Simulation summary

crystal  space group  system  method  remark  result
Nb4WGe3  No. 15  neutral W vacancy, 32-atom supercell  DFT (r2SCAN)  -  mean outward shift of the defect site's first shell of neighbours -0.142 Å; largest shift of a host atom 0.193 Å
Lu2Sn2O7  No. 227  Y on the Lu site, 1 out of 8  BLYP  doubtful: it includes the strain energy of another functional's geometry  substitution energy -0.5 eV